bromine-passivated silicon (001) surface with 2×1 periodicity, neutral Pb atom on Si's site, 2.36 nm² cell / rev-vdW-DF2//r²SCAN+rVV10 (remark: r2SCAN+rVV10 missed its lab check) / E(top layer) − E(layer 9) -0.35 eV / segregation energy from the ninth to the second atomic layer, negative if favourable -0.22 eV / segregation energy from layer 9 to layer 3 (between dimer rows), negative if favorable -0.23 eV / third-layer segregation energy under a dimer row, referenced to the ninth layer, negative if favourable 0.01 eV / ΔE_seg (L9 → L4, trough site between dimer rows), <0 favourable -0.23 eV / E_seg, 9th → 4th layer, under a dimer row (negative if favorable) 0.15 eV